First-principles data

| crystal | space group | case | functional | mean radial shift ⟨Δr⟩ of the defect's first neighbours (negative if inward) [Å] | displacement d_max of the most displaced host atom [Å] |
|---|---|---|---|---|---|
| TiTaC₂ | P4/mmm, #123 | neutral C-site vacancy (VC) (next to 2 Ta and 4 Ti), supercell of 32 atoms | DFT-r2SCAN | 0.108 | 0.119 |